Calculated properties

Crystal  Space group  Functional  DOS near E_F (about ±0.4 eV) [states/eV per atom]
LaZr8  I4/mmm  r2SCAN+SOC  1.342